DFT results

| compound | space group | method | result |
|---|---|---|---|
| orthorhombic K2SnO2 | P212121, #19 | r2SCAN | electron Fröhlich parameter αe 4.29; polaron binding energy for electrons 157 meV; Fröhlich polaron coupling constant for holes 4.93; polaronic binding energy of a hole 182 meV; polaronic hole mass 7.6 m_0; average LO phonon energy 34 meV |
| ScNiSn | P-62m | r2SCAN | pressure dependence ∂νi/∂P of the highest-frequency vibration 3.7 cm-1/GPa; γi of the highest-frequency mode 1.73; lowest mode Grüneisen parameter γi, excluding modes below 50 cm-1 1.1; bulk modulus 114 GPa |